First-principles data

ordered Cd0.5Zn1.5GeO4 (R-3m) was studied in PET-OMAD-S (machine-learned potential), where its bulk modulus equals 171 GPa.
Within PET-OMAD-S (machine-learned potential), RbScO2 (P4/nmm) is found to have a bulk modulus of 61 GPa.
Within DFT (PBEsol), CoNiHg2 (P4/mmm) (remark: not the ground state; doubtful: it relaxed to a cell whose proportions differ from the given one's by over 8%) is found to have a bulk modulus of 143 GPa.
ordered Cd0.75Zn0.25Se0.75Te0.25 (Cm) was studied in MACE-MPA-0 (machine-learned potential), where its bulk modulus equals 41 GPa.